DFT results

Al4Sb3P in Amm2 (Imm2 order) was studied in SCAN (remark: doubtful: it includes the strain energy of another functional's geometry), where its total-energy difference E − E(ordered P-43m) equals 9.745 meV/atom.